r²SCAN gives the (112) surface of BaGa2Al2 in I4/mmm a surface energy γ of 0.74 J m⁻².
r²SCAN+rVV10 gives monoclinic PbAuF5 (20-1) in C2/c a surface energy γ of 0.36 J m⁻².